In1 Ir2 U2(100) surface (P4/mbm), film 11.4 angstroms in thickness by rVV10 => work function Φ 3.51 eV
MgLaRhGe2 (I-4m2), (100) surface, 8.3 Å film by optB88-vdW => work function Φ 3.45 eV
VNi2Zn (P4/mmm), (110) surface, 7.2 Å film by r²SCAN+rVV10 => calculated bandgap 0.00 eV
Cu1 Ir1 Mg4 (P4/mmm), Mg_{Cu}^0 defect, 24-atom host supercell, chemical potentials taken from the elemental phases by DFT-r2SCAN => E_form 0.62 eV
Ga1 Sn2 Y2 (C2/m) by DFT-PBEsol => compression modulus 69 GPa
Ca1 Ga2 Ni2 (P4/nmm) by DFT-r2SCAN => V/N 16.4 Å³ per atom
Hf2 Rh3 Zr3(100) surface (Immm), film 8.5 angstroms in thickness by DFT-r2SCAN => specific surface energy 2.11 J/m²
rock-salt HfN (Fm-3m), Li substituting for Hf, 12.5% Li by DFT-PBEsol => N(E) within ~0.4 eV of EF 0.210 states/eV per atom